{"compound": "CHCHCHCHCHCH* → CHCHCHCHCHC* + H* on Ni(111)", "method": "RPBE//rev-vdW-DF2", "remark": "not checked against measurements", "reaction energy with each species adsorbed separately [eV]": 0.03}
{"compound": "the gas-phase reaction GeCl2 → GeCl + Cl", "method": "ωB97M-V//PBE0-D3(BJ)", "bond-breaking enthalpy at 298 K [kJ mol⁻¹]": 395.5, "reaction Gibbs free energy at 298 K and 1 bar [kJ mol⁻¹]": 361, "reaction Gibbs free energy at 500 K and 1 bar [kJ mol⁻¹]": 337, "reaction Gibbs free energy at 700 K and 1 bar [kJ mol⁻¹]": 313}
{"compound": "amorphous InGaZnO_x (In/Ga/Zn molar ratio 2/2/1)", "system": "O atom (bonded to 2 In and 1 Ga; 3.56 Å from the defect) at interstitial H (charge -1; as H on metal; nearest metals In at 1.7 Å, In at 3.1 Å, In at 3.2 Å, Ga at 3.4 Å and Ga at 3.5 Å)", "method": "LAK on r²SCAN geometries", "remark": "such values missed their lab check; a learned potential made the glass; usually not the lowest form at this charge; includes a lasting rearrangement of the glass", "C_Q(¹⁷O) [MHz]": 4.60}
{"compound": "TiAl₃ (titanium trialuminide)", "space_group": "No. 139", "system": "In replacing Al, most stable of the symmetry-inequivalent sites", "method": "r²SCAN", "partial charge on indium from Bader analysis [e]": -1.17, "local magnetic moment on In [μB]": 0.0, "Ω_rel [Å3]": 6.7, "minimum In-Al distance [Å]": 2.77, "minimum In-Ti distance [Å]": 2.90}
{"compound": "amorphous InGaZnO4 (cooled at 270 K/ps)", "system": "Zn atom (bonded to 4 O; 2.85 Å from the defect) at an O vacancy (charge 0; the missing O was bonded to 2 In and 1 Zn; nearest metals Zn at 1.7 Å, In at 1.9 Å, In at 2.4 Å, Zn at 2.9 Å and Zn at 3.1 Å)", "method": "HSE06 on r²SCAN geometries", "remark": "such values missed their lab check; a learned potential made the glass", "QCC C_Q for Zn-67 [MHz]": 28.1}
{"compound": "sixth intermediate in the aqueous cleavage of the Si-N bond of Si(NH2)F2-NH2 (a cluster model of silicon nitride) by F⁻", "system": "3 further explicit waters, etchant at 1 mol/L, associative path; at this point: adduct", "method": "ωB97M-V/SMD//B3LYP-D4", "Wiberg bond index of the Si–N bond to the leaving group": 0.43, "IAO net charge q(Si) of the central atom [e]": 1.89, "leaving-nitrogen IAO charge [e]": -0.75, "WBI(Si–O, new bond)": 0.76}
{"compound": "amorphous Al2O3 with 7.2 OH per nm²", "system": "phenol adsorbed, 1.11 nm² cell, gas at 10 Pa", "method": "transition-state theory on r²SCAN+rVV10", "remark": "not checked against measurements; includes a surface proton's move; one patch of a glass that a learned potential made; the slab has a lower form", "base-10 logarithm of the equilibrium fractional coverage of the intact adsorbate at 250 °C, without reactions": -1.8}
{"compound": "TiN(111) ending in a complete oxygen layer at the would-be nitrogen sites, with every third O atom bonded to H", "system": "reaction O-H* + Si(nPr)(OMe)3 → O-Si(nPr)(OMe)2* + MeOH (Si(nPr)(OMe)3 = trimethoxy(propyl)silane), slab cell with a surface area of 0.93 nm²", "method": "r²SCAN+rVV10", "Bader net atomic charge of the reacting H at the saddle point [e]": 0.66, "Bader net atomic charge of the reacting Si at the saddle point [e]": 3.22}
{"compound": "Zr", "space_group": "P63/mmc", "system": "W on Zr's site", "method": "RPBE on r²SCAN geometries", "remark": "not checked against measurements", "impurity formation energy of W with μ_W = E_bulk(W) [eV]": 1.42}
{"compound": "(OH)_S defect in isolated 1L 1T-HfS₂", "method": "rev-vdW-DF2", "remark": "depends on the cell's size; not checked against measurements", "formation energy when neutral (from O2 gas, H2 gas and α-S) [eV]": -1.79}
{"compound": "bare copper(111)", "system": "reaction [C4H9S]* + HfCp(NMe2)3 → NMe2* + [C4H9S]Hf(C5H5)(NMe2)2 (HfCp(NMe2)3 = (cyclopentadienyl)tris(dimethylamido)hafnium) at a full inhibitor layer of butanethiol (bound by BuSH → C4H9S* + ½ H2; 6.1 per nm²), less one molecule per cell,, in-plane cell area 1.48 nm², pressure of the gas 10 Pa", "method": "transition-state theory on rev-vdW-DF2//r²SCAN+rVV10", "remark": "not checked against measurements; a surface atom is drawn up, over an unknown barrier; an inhibitor lifts off the surface, over an unknown barrier; from a constrained structure, not a true saddle; the final products' energy is unknown; with estimated vibrations", "log10 of the net rate per site in s⁻¹ at 150 °C, ignoring competing reactions": -33.6, "log10 of the net rate per site in s⁻¹ at 250 °C, ignoring competing reactions": -27.7, "log10 of the net rate per site in s⁻¹ at 350 °C, ignoring competing reactions": -23.6}
{"compound": "Mo (molybdenum)", "space_group": "No. 229", "system": "under (123)[111̄] shear, all other stress components relaxed", "method": "r²SCAN", "length of the most stretched Mo–Mo bond at 0% shear strain [Å]": 2.729, "length of the most stretched Mo–Mo bond at 1.4% shear strain [Å]": 2.746, "length of the most stretched Mo–Mo bond at 3.5% shear strain [Å]": 2.772, "length of the most stretched Mo–Mo bond at 7% shear strain [Å]": 2.822, "length of the most stretched Mo–Mo bond at 10.5% shear strain [Å]": 2.878, "length of the most stretched Mo–Mo bond at 14% shear strain [Å]": 2.935}
{"compound": "NiRhP", "space_group": "No. 129", "system": "r2SCAN-relaxed structure", "method": "r²SCAN + Boltzmann transport with a constant relaxation time", "remark": "this method missed its lab check on Hall coefficients for a constant mean free path; a component's sign depends on the scattering that is assumed", "295 K ordinary Hall coeff. (low field, B along a, − for electrons, + for holes) [×10⁻¹⁰ m³/C]": -2.23, "ordinary weak-field Hall coefficient at 295 K with the field along the c axis (negative for electron-like carriers) [×10⁻¹⁰ m³/C]": 4.46, "ordinary R_H at 295 K (low-field limit, directional average, negative if electron-like) [×10⁻¹⁰ m³/C]": 0.001}
{"compound": "Al₅W", "space_group": "No. 182", "system": "random distribution of tungsten vacancies, 6.2 defects per 100 lattice sites, i.e. 38% of the W sublattice, static lattice, directionally averaged", "method": "PBEsol + Kubo-Greenwood", "remark": "not checked against measurements", "ρ_res [uOhm cm]": 127, "concentration-normalised residual resistivity of the defects [μΩ cm per % of sites]": 20}
{"compound": "Ti (titanium)", "space_group": "No. 194", "system": "substitutional Cu dopant", "method": "r²SCAN", "remark": "not checked against measurements", "impurity formation energy of Cu with μ_Cu = E_bulk(Cu) [eV]": 0.20}
{"compound": "Hf at the Cu(111)/Ru(0001) coincidence interface", "system": "areal solute density 1/0.72 nm⁻², commensurate 13:12 surface cells, θ = 16.1°, ε(Ru) = -2.7%, -2.7%", "method": "RPBE", "remark": "not checked against measurements; an idealized interface, with no sites tried inside the Ru", "solute segregation energy to the lowest-energy site from a substitutional site in bulk Cu (negative if bound) [eV]": -0.91}
{"compound": "isolated neutral Rb–Xe diatomic system", "system": "state: lowest found, energy reference: free atoms", "method": "scalar-relativistic Hartree-Fock", "remark": "not checked against measurements", "pair interaction energy at an interatomic distance of 1.3 Å [eV]": 100.2, "pair interaction energy at an interatomic distance of 1.4 Å [eV]": 74.33, "pair interaction energy at an interatomic distance of 1.5 Å [eV]": 55.92, "pair interaction energy at an interatomic distance of 1.6 Å [eV]": 42.13, "pair interaction energy at an interatomic distance of 1.8 Å [eV]": 24.13, "pair interaction energy at an interatomic distance of 2 Å [eV]": 13.83}
{"compound": "F adatom defect on a suspended 1T-PtS₂ monolayer", "method": "rev-vdW-DF2", "remark": "such values missed their lab check", "(0/+) CTL above the VBM [eV]": 0.72, "(0/+) CTL below the CBM [eV]": 1.04, "position of the +1/0 defect transition level relative to E_vac [eV]": -5.84, "(−/0) CTL above the VBM [eV]": 1.26, "(−/0) CTL below the CBM [eV]": 0.50, "position of the 0/-1 defect transition level relative to E_vac [eV]": -5.31}
{"compound": "gas-phase dissociative electron attachment e⁻ + Ge(OH)(OtBu) → Ge(OtBu)⁻ + OH", "method": "PBE0-D3(BJ)//ωB97X-D3(BJ)", "remark": "not checked against measurements", "thermochemical threshold E_th(0 K) [eV]": 3.65}
{"compound": "O(ads) on Rh(211) predosed with O to 16.9 atoms per nm²", "system": "lateral cell area: 1.07 nm²", "method": "rev-vdW-DF2", "remark": "the surface itself rearranges; an adsorbed state may be short-lived; the layer has a lower arrangement that the search missed; may include a further rebuilding of the surface; the layer is metastable", "d(O_ads–Rh_surf), shortest [Å]": 1.96}
{"compound": "hydrogenated amorphous silicon-carbon alloy (a-SiC:H) with 42 at.% H (model composition Si₄₀C₄₄H₆₀)", "system": "one HCl molecule, diffusion bottleneck in a single cell, Si9C9 ring, centred 1.59 Å from the closest atom of the pristine glass, closest contact H···H at 1.17 Å", "method": "r²SCAN+rVV10", "remark": "not checked against measurements; the glass is a bond-switching model; for the intact gas, which may also react with the glass; a lower path may be missing", "activation energy of permeability (peak of the lowest-barrier path across the glass, gas-phase reference) [eV]": 2.66, "diffusion barrier (highest point on the lowest-barrier path through the glass, relative to the lowest-energy site) [eV]": 2.86, "ZPE correction to the permeation barrier [eV]": 0.07}
{"compound": "Fe (elemental iron)", "space_group": "No. 229", "system": "under (110)[11̄0] shear, all other stress components relaxed", "method": "GGA-PBEsol", "remark": "functionals differ widely for this metal", "shear stress based on instantaneous area at a shear strain γ of 21% [GPa]": 11.0, "shear stress based on instantaneous area at a shear strain γ of 24.5% [GPa]": 10.7}
{"compound": "heavily indium-doped silicon (Fd-3m, 3.12% of sites substituted, 1.5×10²¹ cm⁻³)", "system": "neutral dopants on a regular lattice, r2SCAN cell of the dopant-free crystal", "method": "r²SCAN", "average relative change in lattice parameter for an unconstrained cell [%]": 0.597, "dopant-induced linear strain normalized to dopant density [Å3]": 3.85}
{"compound": "Hf₀.₅Zr₀.₅O₂:Ce (Pca2₁, Ce on 6.25% of cation sites)", "system": "on a (001) polar-phase template at -2% epitaxial strain, in its own energetically favored orientation, one Hf₁₅Zr₁₅Ce₂O₆₄ quasirandom configuration", "method": "r²SCAN+rVV10", "remark": "not checked against measurements", "theoretical bandgap energy (counting any defect levels) [eV]": 2.40}